formula, system, method, remark, result
Ru(0001) with one fcc-bound H atom per top-layer Ru atom, "C atom (in C4H10AlO; bonded to 3 H and C; one of 2 alike) of reacted AlMe2(OiPr) (split into C4H10AlO (on Ru) and CH4 (with H from the slab, with no bond to the surface)), adsorbed at an areal density of 0.99/nm²", r2SCAN on r2SCAN+rVV10 geometries, other products may be lower; the hole is probably overscreened in this small cell, Bader charge of C with the core hole (hole charge included) -1.10 e; increase in the adsorbate's Bader electron population with the core hole (an overestimate of the charge transfer) 0.33
amorphous SiO2 with 4.1 Si-CH3 per nm², "C atom (in C5H8O2; bonded to H and 2 C, and to C of the surface) of reacted acetylacetone (enol) (turned into C6H11O2 (with CH3 from the slab, on Si)), coverage 0.69 per nm²", r2SCAN on r2SCAN+rVV10 geometries, "one small patch, and a learned potential made the glass; other products may be lower", ground-state partial charge on C from Bader analysis -0.04 e; Bader charge of C with the core hole (hole charge included) -1.05 e; increase in the adsorbate's Bader electron population with the core hole (an overestimate of the charge transfer) 0.56
H-terminated Si(100)-(2×1) (one H per dimer atom), "C atom (in C5H5Co; bonded to H, 2 C and Co; one of 5 alike) of the adsorbed product of the step Si-H* + CoCp2 → Si-Co(C5H5)* + CpH, adsorbed at an areal density of 0.85/nm²", r2SCAN on r2SCAN+rVV10 geometries, "the product may have lower forms; less sure, as electrons probably drifted into a level that the hole pulls down", Bader charge of C with the core hole (hole charge included) -1.24 e; increase in the adsorbate's Bader electron population with the core hole (an overestimate of the charge transfer) 0.50
surface-hydroxylated m-HfO2(-111) (2.3 OH_t and 2.3 OH_br per nm²), "C atom (bonded to 3 H and C; one of 2 alike) of intact adsorbed acetone, adsorbed at an areal density of 0.76/nm²", r2SCAN on r2SCAN+rVV10 geometries, a bond of the surface opens, ground-state partial charge on C from Bader analysis 0.04 e; Bader charge of C with the core hole (hole charge included) -1.11 e; increase in the adsorbate's Bader electron population with the core hole (an overestimate of the charge transfer) 0.17; spread of initial-state C 1s binding-energy shifts over like sites (maximum minus minimum) 0.21 eV